Computed values

copper tantalum telluride (CuTaTe2) in P21/m was studied in r²SCAN, where its Cu 3d contribution to N(EF) in states per eV per Cu atom equals 0.095, its Ta 5d contribution to N(EF) in states per eV per Ta atom equals 0.67, its Te 5s contribution to N(EF) in states per eV per Te atom equals 0.008 and its Te 5p contribution to N(EF) in states per eV per Te atom equals 0.19.
lanthanum palladium phosphide (LaPdP) in P63/mmc was studied in r²SCAN, where its La 5d contribution to N(EF) in states per eV per La atom equals 0.28, its La 4f contribution to N(EF) in states per eV per La atom equals 0.029, its Pd 4d contribution to N(EF) in states per eV per Pd atom equals 0.036 and its P 3p contribution to N(EF) in states per eV per P atom equals 0.071.
W5Mn in Cmmm was studied in r²SCAN, where its W 5d contribution to N(EF) in states per eV per W atom equals 0.42 and its Mn 3d contribution to N(EF) in states per eV per Mn atom equals 0.62.
Within r²SCAN, the Nb-Ni-Al compound Nb6NiAl2 in P-62m is found to have a Nb 4d contribution to N(EF) in states per eV per Nb atom of 0.79, a Ni 3d contribution to N(EF) in states per eV per Ni atom of 0.58 and an Al 3p contribution to N(EF) in states per eV per Al atom of 0.21.
zirconium indium antimonide (Zr10In3Sb3) in P-62m was studied in r²SCAN, where its Zr 4d contribution to N(EF) in states per eV per Zr atom equals 0.67, its In 5s contribution to N(EF) in states per eV per In atom equals 0.005, its In 5p contribution to N(EF) in states per eV per In atom equals 0.094, its Sb 5s contribution to N(EF) in states per eV per Sb atom equals 0.005 and its Sb 5p contribution to N(EF) in states per eV per Sb atom equals 0.062.
the Sr-Mg compound Sr3Mg2 in P4/mbm was studied in r²SCAN, where its Sr 4d contribution to N(EF) in states per eV per Sr atom equals 1.03.
Within r²SCAN, the Sr-Y-Pt compound Sr3YPt8 in R3m is found to have a Sr 4d contribution to N(EF) in states per eV per Sr atom of 0.47, an Y 4d contribution to N(EF) in states per eV per Y atom of 0.96 and a Pt 5d contribution to N(EF) in states per eV per Pt atom of 0.62.
Within r²SCAN, the La-Mn-Pt compound LaMnPt2 in R-3m is found to have a La 5d contribution to N(EF) in states per eV per La atom of 0.50, a La 4f contribution to N(EF) in states per eV per La atom of 0.048, a Mn 3d contribution to N(EF) in states per eV per Mn atom of 0.20 and a Pt 5d contribution to N(EF) in states per eV per Pt atom of 0.10.
the Ti-Ir-Pd compound Ti6Ir5Pd in C2/m was studied in r²SCAN, where its Ti 3d contribution to N(EF) in states per eV per Ti atom equals 0.78, its Ir 5d contribution to N(EF) in states per eV per Ir atom equals 0.24 and its Pd 4d contribution to N(EF) in states per eV per Pd atom equals 0.21.
the Mg-Ag-Ga compound Mg4Ag2Ga5 in P2/m was studied in r²SCAN, where its Ag 4d contribution to N(EF) in states per eV per Ag atom equals 0.037, its Ga 4s contribution to N(EF) in states per eV per Ga atom equals 0.10 and its Ga 4p contribution to N(EF) in states per eV per Ga atom equals 0.39.
Within r²SCAN, the La-Cu-Au-Sn compound La2Cu3AuSn4 in P-4m2 is found to have a La 5d contribution to N(EF) in states per eV per La atom of 0.54, a La 4f contribution to N(EF) in states per eV per La atom of 0.11, a Cu 3d contribution to N(EF) in states per eV per Cu atom of 0.11, an Au 5d contribution to N(EF) in states per eV per Au atom of 0.11, a Sn 5s contribution to N(EF) in states per eV per Sn atom of 0.042 and a Sn 5p contribution to N(EF) in states per eV per Sn atom of 0.37.
Within r²SCAN, the Sc-Ag-Ga compound Sc2AgGa in Fm-3m is found to have a Sc 3d contribution to N(EF) in states per eV per Sc atom of 0.88, an Ag 4d contribution to N(EF) in states per eV per Ag atom of 0.068, a Ga 4s contribution to N(EF) in states per eV per Ga atom of 0.007 and a Ga 4p contribution to N(EF) in states per eV per Ga atom of 0.095.
titanium manganese arsenide (Ti6MnAs2) in P-62m was studied in r²SCAN, where its Ti 3d contribution to N(EF) in states per eV per Ti atom equals 0.81, its Mn 3d contribution to N(EF) in states per eV per Mn atom equals 0.51, its As 4s contribution to N(EF) in states per eV per As atom equals 0.006 and its As 4p contribution to N(EF) in states per eV per As atom equals 0.062.
tantalum palladium phosphide (TaPdP2) in Pnma was studied in r²SCAN, where its Ta 5d contribution to N(EF) in states per eV per Ta atom equals 0.45, its Pd 4d contribution to N(EF) in states per eV per Pd atom equals 0.16 and its P 3p contribution to N(EF) in states per eV per P atom equals 0.16.
the Mg-Ag-Ga compound MgAg4Ga4 in C2/m was studied in r²SCAN, where its Ag 4d contribution to N(EF) in states per eV per Ag atom equals 0.067, its Ga 4s contribution to N(EF) in states per eV per Ga atom equals 0.12 and its Ga 4p contribution to N(EF) in states per eV per Ga atom equals 0.41.
manganese chromium niobium telluride (MnCrNbTe4) in Cm was studied in r²SCAN, where its Mn 3d contribution to N(EF) in states per eV per Mn atom equals 0.11, its Cr 3d contribution to N(EF) in states per eV per Cr atom equals 0.21, its Nb 4d contribution to N(EF) in states per eV per Nb atom equals 0.66, its Te 5s contribution to N(EF) in states per eV per Te atom equals 0.007 and its Te 5p contribution to N(EF) in states per eV per Te atom equals 0.16.
Nb2 S3 Se1 in P3m1 was studied in r2SCAN+rVV10, where its Nb 4d contribution to N(EF) in states per eV per Nb atom equals 0.99, its Se 4p contribution to N(EF) in states per eV per Se atom equals 0.065 and its S 3p contribution to N(EF) in states per eV per S atom equals 0.15.
the Ti-Cu-In compound Ti4Cu2In5 in P2/m was studied in r²SCAN, where its Ti 3d contribution to N(EF) in states per eV per Ti atom equals 0.81, its Cu 3d contribution to N(EF) in states per eV per Cu atom equals 0.11, its In 5s contribution to N(EF) in states per eV per In atom equals 0.019 and its In 5p contribution to N(EF) in states per eV per In atom equals 0.14.
Within r2SCAN+U, thallium iron oxide (Tl2Fe2O7) in R-3m is found to have a Tl 6s contribution to N(EF) in states per eV per Tl atom of 0.011, a Tl 6p contribution to N(EF) in states per eV per Tl atom of 0.005, a Fe 3d contribution to N(EF) in states per eV per Fe atom of 0.15 and an O 2p contribution to N(EF) in states per eV per O atom of 0.14.
the Ag-Au-In compound Ag5Au5In in P-1 was studied in r²SCAN, where its Ag 4d contribution to N(EF) in states per eV per Ag atom equals 0.039, its Au 5d contribution to N(EF) in states per eV per Au atom equals 0.074, its In 5s contribution to N(EF) in states per eV per In atom equals 0.11 and its In 5p contribution to N(EF) in states per eV per In atom equals 0.56.
Within r²SCAN, the Rh-Pd-Sn compound RhPd5Sn2 in Pbam is found to have a Rh 4d contribution to N(EF) in states per eV per Rh atom of 1.72, a Pd 4d contribution to N(EF) in states per eV per Pd atom of 0.58, a Sn 5s contribution to N(EF) in states per eV per Sn atom of 0.17 and a Sn 5p contribution to N(EF) in states per eV per Sn atom of 0.22.
lead platinum oxide (PbPt2O4) in P-1 was studied in r²SCAN, where its Pb 6s contribution to N(EF) in states per eV per Pb atom equals 0.15, its Pb 6p contribution to N(EF) in states per eV per Pb atom equals 0.090, its Pt 5d contribution to N(EF) in states per eV per Pt atom equals 0.53 and its O 2p contribution to N(EF) in states per eV per O atom equals 0.26.
the Mg-Zn-Ga compound Mg3Zn5Ga2 in C2/c was studied in r²SCAN, where its Zn 3d contribution to N(EF) in states per eV per Zn atom equals 0.008, its Ga 4s contribution to N(EF) in states per eV per Ga atom equals 0.068 and its Ga 4p contribution to N(EF) in states per eV per Ga atom equals 0.37.
the Pd-Pt-Ag compound Pd2PtAg in Cmmm was studied in r²SCAN, where its Pd 4d contribution to N(EF) in states per eV per Pd atom equals 1.20, its Pt 5d contribution to N(EF) in states per eV per Pt atom equals 1.31 and its Ag 4d contribution to N(EF) in states per eV per Ag atom equals 0.069.